{"formula": "filled skutterudite NdOs₄P₁₂", "xc": "DFT-r2SCAN", "abs. cross section per particle volume (small sphere in water, 400–700 nm) [μm²/μm³]": 6.1, "abs. cross section per particle volume (small sphere in water, 700–1350 nm) [μm²/μm³]": 1.7}
{"formula": "LaCoGe₂", "sg": "#63", "xc": "DFT-r2SCAN", "shortest Co–Ge distance [Å]": 2.33, "shortest La–Ge distance [Å]": 3.18}